Calculated properties

Task: estimate the the study of a defect (r2SCAN, against HSE06's band edges, with one trapped carrier's self-interaction removed) result for Al on Si's site in RaGeSi5N8 (space group Pmn21).
Answer: E<sub>f</sub>(defect) at E<sub>F</sub> = (E<sub>V</sub> + E<sub>C</sub>)/2 for the most favorable chemical potentials -0.43 eV

Q: What does r²SCAN give for Y<sub>4</sub>Al<sub>2</sub>O<sub>9</sub> (yttrium aluminium monoclinic) (space group P2<sub>1</sub>/c)?
A: The position of the hole polaron level relative to the valence band edge is 2.46 eV and the energy gain upon hole self-trapping is 0.98 eV.

Task: estimate the HSE result for ordered Cd<sub>0.5</sub>Zn<sub>0.5</sub>GeP<sub>2</sub> (space group I-4).
Answer: calculated E<sub>gap</sub> 1.9 eV

Q: What does r²SCAN give for PbV<sub>2</sub>O<sub>7</sub> (space group Pa-3)?
A: The density is 3.88 g/cm^3, the energy relative to competing phases is 77 meV per atom and the cohesive energy is 5.20 eV/atom.

Q: What does r2SCAN+rVV10 give for the (10-2) facet of Ca<sub>5</sub>YWO<sub>5</sub>NF<sub>6</sub> (space group P1)?
A: The surface energy σ is 0.9 J m⁻².

Q: What does r²SCAN give for CaLa2ZrO6 (space group Ibca)?
A: The shear modulus is 51 GPa and the elastic modulus is 135 GPa.

Q: What does RPBE give for the (21-1) facet of Pd<sub>5</sub>PtSnSi<sub>2</sub> (space group Pm) (remark: on the PtSi side of (21−1), nearest to Pt and Si)?
A: The RPBE energy barrier for dissociative chemisorption of CO<sub>2</sub>(g) is 0.89 eV and the RPBE energy of CO<sub>2</sub> fragments coadsorbed on neighboring sites is -0.16 eV.

Task: estimate the r2SCAN+rVV10 result for Y4O3(O2)3 (space group P2/m).
Answer: mean atomic volume 13 Å³/atom

Q: What does r²SCAN give for LiAuIn<sub>3</sub>Pb (space group Cmcm)?
A: The density is 8.42 g/cm^3, the energy relative to competing phases is 73 meV per atom, the cohesive energy is 2.71 eV/atom and the Fermi-level density of states is 0.27 per eV per atom.

Task: estimate the r²SCAN result for Sr<sub>5</sub>Bi<sub>3</sub>O<sub>12</sub> (space group P-1).
Answer: formation energy from the elements -2.1 eV/atom

Task: estimate the r2SCAN+rVV10 result for ordered Ge<sub>0.125</sub>Si<sub>0.875</sub> (space group P-43m).
Answer: formation energy from the elements 0.0 eV/atom

Task: estimate the r2SCAN+rVV10 result for Mg<sub>2</sub>CdN<sub>2</sub> (space group P-3m1).
Answer: density 5.03 g/cm^3, energy relative to competing phases 217 meV per atom and cohesive energy 3.34 eV/atom

Q: What does r2SCAN+rVV10 give for the (010) facet of BaSrBiInSeS<sub>4</sub> (space group Cmc2<sub>1</sub>)?
A: The E<sub>vac</sub> − E<sub>VBM</sub> is 5.4 eV.

Task: estimate the r²SCAN result for ZrCu<sub>4</sub>Si<sub>2</sub> (space group P4<sub>2</sub>/mnm).
Answer: mean atomic volume 13 Å³/atom

Task: estimate the HSE result for Zn<sub>14</sub>AuHf<sub>13</sub>O<sub>42</sub> (space group P1).
Answer: calculated E<sub>gap</sub> 2.0 eV

Q: What does r²SCAN give for Cu<sub>6</sub>Zn<sub>7</sub>Al<sub>4</sub>Se<sub>8</sub>S<sub>8</sub> (space group P1)?
A: The mean atomic volume is 20 Å³/atom.

Task: estimate the r2SCAN+rVV10 result for Ba<sub>6</sub>Sn<sub>7</sub>S<sub>20</sub> (space group C2/c).
Answer: formation energy from the elements -1.3 eV/atom

Task: estimate the r2SCANh result for Ge<sub>2</sub>MoN<sub>4</sub> (space group P-6m2).
Answer: calculated minimum direct band gap 2.05 eV, calculated band gap with SOC 1.26 eV, density 6.13 g/cm^3 and energy relative to competing phases -46 meV per atom

Task: estimate the r²SCAN result for Zr<sub>3</sub>Au<sub>2</sub>N<sub>2</sub> (space group R-3m).
Answer: density 10.57 g/cm^3, energy relative to competing phases 132 meV per atom, cohesive energy 6.04 eV/atom and Fermi-level density of states 0.30 per eV per atom

Q: What does r2SCAN+rVV10 give for Ag2HgGeTe3S (space group Cm)?
A: The shear modulus is 12 GPa and the elastic modulus is 32 GPa.

Q: What does vdW-DF3-opt2 give for Al2S3 (space group P321)?
A: The mean atomic volume is 20 Å³/atom.

Q: What does r2SCAN+rVV10 give for K<sub>2</sub>Ir<sub>3</sub>Sb<sub>3</sub> (space group P6<sub>3</sub>/mcm)?
A: The density is 6.90 g/cm^3 and the cohesive energy is 4.18 eV/atom.

Task: estimate the r²SCAN result for Mn<sub>2</sub>HfO<sub>7</sub> (space group Pa-3).
Answer: mean atomic volume 17 Å³/atom

Task: estimate the r²SCAN result for LiNb<sub>2</sub>CO<sub>2</sub> (space group P-3m1).
Answer: formation energy from the elements -1.9 eV/atom

Q: What does r2SCAN+U+rVV10 give for Ni(BF4)F (space group I-4) (remark: the magnetic order is undecided)?
A: The net magnetic moment μ is 0.3 μB per atom.

Q: What does r2SCAN+rVV10 give for Sc<sub>3</sub>SbTe<sub>2</sub> (space group Immm)?
A: The formation energy from the elements is -1.3 eV/atom.

Q: What does DD-r2SCANH with spin-orbit coupling give for CuBe<sub>2</sub>AlTe<sub>4</sub> (space group I-42m)?
A: The lowest direct band-to-band transition energy minus band gap in DD-r2SCANH is 0.14 eV.

Task: estimate the r2SCAN+rVV10 result for MgZn<sub>2</sub>Be<sub>2</sub>Te<sub>5</sub> (space group C2).
Answer: mean atomic volume 27 Å³/atom

Q: What does r²SCAN give for the (0001) facet of ilmenite-type calcium metaplumbate?
A: The surface energy σ is 0.9 J m⁻².

Task: estimate the r²SCAN result for AgCu<sub>2</sub>NbTe<sub>4</sub> (space group P-42m).
Answer: formation energy from the elements -0.3 eV/atom

Q: What does LDA give for Hf2N10NaSc7 (space group R3m)?
A: The mean atomic volume is 11 Å³/atom.

Q: What does r2SCAN+rVV10 give for VSbO<sub>4</sub> (vanadium antimonate) (space group P2<sub>1</sub>/c)?
A: The net magnetic moment μ is 0.0 μB per atom.